DFT results

Task: estimate the ωB97M-V without VV10//ωB97X-D3(BJ) result for gaseous GaHBr2 (name: dibromohydridogallium) (remark: not checked against measurements).
Answer: mean static electronic polarizability 10.8 Å³

Q: What does ωB97M-V without VV10//ωB97X-D3(BJ) give for gaseous Ru(allyl)Br(CO)3 (name: (allyl)bromotricarbonylruthenium) (remark: not checked against measurements)?
A: The mean static electronic polarizability is 20.3 Å³.

Task: estimate the ωB97M-V without VV10//ωB97X-D3(BJ) result for gaseous Si(OEt)2 (name: diethoxosilicon) (remark: not checked against measurements).
Answer: mean static electronic polarizability 13.2 Å³

Task: estimate the ωB97M-V without VV10//ωB97X-D3(BJ) result for gaseous TiF2(OH)2 (name: difluorodihydroxotitanium) (remark: not checked against measurements).
Answer: mean static electronic polarizability 6.41 Å³

Task: estimate the ωB97M-V without VV10//ωB97X-D3(BJ) result for gaseous GeHCl (name: chlorogermylene) (remark: not checked against measurements).
Answer: mean static electronic polarizability 7.22 Å³

Q: What does ωB97M-V without VV10//ωB97X-D3(BJ) give for gaseous Sn(NMe2)4 (name: tetrakis(dimethylamido)tin (TDMASn)) (remark: not checked against measurements)?
A: The mean static electronic polarizability is 25.7 Å³.

Q: What does ωB97M-V without VV10//ωB97X-D3(BJ) give for gaseous ZrCl(OMe)2 (name: chlorodimethoxozirconium) (remark: not checked against measurements)?
A: The mean static electronic polarizability is 14.9 Å³.

Task: estimate the ωB97M-V without VV10//ωB97X-D3(BJ) result for gaseous RuBr(CO)2 (name: bromodicarbonylruthenium) (remark: not checked against measurements).
Answer: mean static electronic polarizability 13.4 Å³

Q: What does ωB97M-V without VV10//ωB97X-D3(BJ) give for gaseous Sn(SiMe3)Cl3 (name: trichloro(trimethylsilyl)tin) (remark: not checked against measurements)?
A: The mean static electronic polarizability is 22.0 Å³.

Q: What does ωB97M-V without VV10//ωB97X-D3(BJ) give for gaseous Ni(CO)2(N2) (name: dicarbonyl(dinitrogen)nickel) (remark: not checked against measurements)?
A: The mean static electronic polarizability is 11.2 Å³.

Q: What does ωB97M-V without VV10//ωB97X-D3(BJ) give for gaseous SiH2ClI (name: chloroiodosilane) (remark: not checked against measurements)?
A: The mean static electronic polarizability is 11.1 Å³.

Task: estimate the ωB97M-V without VV10//ωB97X-D3(BJ) result for gaseous Sn(OAc)2 (name: bis(acetato)tin) (remark: not checked against measurements).
Answer: mean static electronic polarizability 14.7 Å³

Q: What does ωB97M-V without VV10//ωB97X-D3(BJ) give for gaseous Rh(CNMe) (name: (methyl isocyanide)rhodium) (remark: not checked against measurements)?
A: The mean static electronic polarizability is 11.9 Å³.

Task: estimate the ωB97M-V without VV10//ωB97X-D3(BJ) result for gaseous InCl3(thf) (name: trichloro(tetrahydrofuran)indium) (remark: not checked against measurements).
Answer: mean static electronic polarizability 18.7 Å³

Q: What does ωB97M-V without VV10//ωB97X-D3(BJ) give for gaseous CoOF (name: fluorooxocobalt) (remark: not checked against measurements)?
A: The mean static electronic polarizability is 4.48 Å³.

Q: What does ωB97M-V without VV10//ωB97X-D3(BJ) give for gaseous ReCl4 (name: rhenium tetrachloride) (remark: not checked against measurements)?
A: The mean static electronic polarizability is 15.1 Å³.

Task: estimate the ωB97M-V without VV10//ωB97X-D3(BJ) result for gaseous HfH(iPr)3 (name: hydridotriisopropylhafnium) (remark: not checked against measurements).
Answer: mean static electronic polarizability 23.7 Å³

Task: estimate the ωB97M-V without VV10//ωB97X-D3(BJ) result for gaseous CoOBr2 (name: dibromooxocobalt) (remark: not checked against measurements).
Answer: mean static electronic polarizability 12.9 Å³

Task: estimate the ωB97M-V without VV10//ωB97X-D3(BJ) result for gaseous ZrFCl (name: chlorofluorozirconium) (remark: not checked against measurements).
Answer: mean static electronic polarizability 12.8 Å³

Task: estimate the ωB97M-V without VV10//ωB97X-D3(BJ) result for gaseous Ti(NEt2) (name: (diethylamido)titanium) (remark: not checked against measurements; a ground state's spin is unsure).
Answer: mean static electronic polarizability 24.4 Å³

Task: estimate the ωB97M-V without VV10//ωB97X-D3(BJ) result for gaseous OF2 (name: oxygen difluoride) (remark: not checked against measurements).
Answer: mean static electronic polarizability 2.10 Å³

Q: What does ωB97M-V without VV10//ωB97X-D3(BJ) give for gaseous GeEt4 (name: tetraethylgermane) (remark: not checked against measurements)?
A: The mean static electronic polarizability is 19.4 Å³.

Q: What does ωB97M-V without VV10//ωB97X-D3(BJ) give for gaseous CuF2 (name: copper difluoride) (remark: not checked against measurements)?
A: The mean static electronic polarizability is 3.23 Å³.

Task: estimate the ωB97M-V without VV10//ωB97X-D3(BJ) result for gaseous Ir(acac)3 (name: tris(acetylacetonato)iridium) (remark: not checked against measurements).
Answer: mean static electronic polarizability 37.6 Å³